Q: What does r2SCAN+U give for BiCoSeO6 (space group No. 163)?
A: The magnetization M is 0.0 μB per atom.